First-principles data

According to HSE06 on r2SCAN geometries, an O atom (bonded to 1 In and 3 Zn; 1.71 Å from the defect) at interstitial H (charge -1; as a hydroxyl; nearest metals Zn at 2.1 Å, In at 2.4 Å, Zn at 2.5 Å, Zn at 2.6 Å and Zn at 2.9 Å) in amorphous In-Ga-Zn-O (In:Ga:Zn = 5:1:6) (remark: such values missed their lab check; a learned potential made the glass; the structure isn't a minimum in HSE06; it may ionize in a larger cell; metals trap two of the electrons, and in HSE06 such forms are almost never as stable as charge +1; includes a lasting rearrangement of the glass) has a ¹⁷O NMR quadrupolar coupling parameter C_Q of 2.64 MHz.
At the HISS level, Ti<sub>i</sub> in monoclinic HfO<sub>2</sub> (P2<sub>1</sub>/c) (spin magnetic moments of 1 and 0 μB in charge states +1 and 0, respectively) (remark: the spin is unsure; this method missed its lab check) shows a transition level ε(+/0) measured from the VBM of 5.87 eV and a donor ionization energy (+/0) of 0.70 eV.
According to B2GP-PLYP-D3(BJ)//ωB97X-D3(BJ), the gas-phase ion-pair formation e⁻ + IrMeCl2 → IrMeCl⁺ + Cl⁻ + e⁻ (remark: not checked against measurements) has a thermochemical threshold E<sub>th</sub>(0 K) of 8.73 eV.
According to rev-vdW-DF2, an adlayer of dmap on Cu(111) (1.41 nm² cell, dmap: 1-dimethylamino-2-propoxide) (remark: not checked against measurements) has an adsorbate formation energy, averaged over the adlayer at 0.7/nm², with respect to CH<sub>4</sub>(g), H<sub>2</sub>O(g), NH<sub>3</sub>(g) and H<sub>2</sub>(g) of 3.59 eV, an adsorbate formation energy, averaged over the adlayer at 1.4/nm², with respect to CH<sub>4</sub>(g), H<sub>2</sub>O(g), NH<sub>3</sub>(g) and H<sub>2</sub>(g) of 3.67 eV, an adsorbate formation energy, averaged over the adlayer at 2.1/nm², with respect to CH<sub>4</sub>(g), H<sub>2</sub>O(g), NH<sub>3</sub>(g) and H<sub>2</sub>(g) of 3.80 eV, an adsorbate formation energy, averaged over the adlayer at 2.8/nm², with respect to CH<sub>4</sub>(g), H<sub>2</sub>O(g), NH<sub>3</sub>(g) and H<sub>2</sub>(g) of 4.01 eV, an adsorbate formation energy, averaged over the adlayer at 4.3/nm², with respect to CH<sub>4</sub>(g), H<sub>2</sub>O(g), NH<sub>3</sub>(g) and H<sub>2</sub>(g) of 4.39 eV and an adsorbate formation energy, averaged over the adlayer at 5.0/nm², with respect to CH<sub>4</sub>(g), H<sub>2</sub>O(g), NH<sub>3</sub>(g) and H<sub>2</sub>(g) of 4.67 eV.
At the transition-state theory on RPBE//r2SCAN+rVV10 level, the reaction Ge2H6(g) → Ge2H5* + H* (dissociative adsorption; Ge2H5 goes to the Ge atom and H to the Si atom) at the two atoms of one dimer (bare Si and bare Ge) on H-terminated Si(001)-(2×1) except at the reaction site (periodic surface cell, 2.36 nm²) (remark: r2SCAN+rVV10 missed its lab check on barriers) shows a log10(rate/s⁻¹) per free site from the gas at 1 Torr, 400 °C of -1.8, a log10(rate/s⁻¹) per free site from the gas at 1 Torr, 600 °C of -1.0, a log10(rate/s⁻¹) per free site from the gas at 1 Torr, 800 °C of -0.5 and a log10(rate/s⁻¹) per free site from the gas at 1 Torr, 1000 °C of -0.1.
According to ωB97M-V/SMD//B3LYP-D4 with 12 explicit outer waters, the ionization of the monoanion [TeO(HO<sub>2</sub>)(OH)<sub>4</sub>]⁻ to the dianion [TeO<sub>2</sub>(HO<sub>2</sub>)(OH)<sub>3</sub>]²⁻ and H⁺ in aqueous media (ligand, in any protonation state: peroxide) (remark: this method missed its lab check; the method's mean absolute error on like measurements is 1.6 log units) has a pKa value at 25 °C of 10.0 and a standard-state reaction Gibbs free energy (25 °C) of 57.3 kJ mol⁻¹.
According to rev-vdW-DF2, the surface reaction CH<sub>3</sub>N(CH<sub>2</sub>)CHCHN(CH<sub>2</sub>)CH<sub>3</sub>* → CH<sub>3</sub>N(CH<sub>2</sub>)CHCN(CH<sub>2</sub>)CH<sub>3</sub>* + H* on the Ni-terminated δ-Ni<sub>2</sub>Si(100) surface (axes b < a < c) has a transition-state C–H bond length for the bond being broken of 1.75 Å, a ν‡ (magnitude of the imaginary frequency, fixed slab) of 674 cm-1, a q<sub>ads</sub>(TS), net Bader charge of -0.26 e and a ZPE correction to E<sub>a</sub>,fwd of -0.19 eV.
According to LDA, P42/nmc tetragonal HfO<sub>2</sub>, Sc on 12.5% of cation sites, compensating O vacancies on 3.12% of O sites (ε<sub>xx</sub> = ε<sub>yy</sub> = -2% referred to the polar phase's (001) plane, this phase's own lowest-energy orientation, one SQS realization, Hf<sub>28</sub>Sc<sub>4</sub>O<sub>62</sub>) (remark: not checked against measurements) has a shortest cell edge in the pseudocubic setting of 4.887 Å, a middle pseudocubic lattice parameter of 5.051 Å and a longest edge of the pseudocubic cell of 5.089 Å.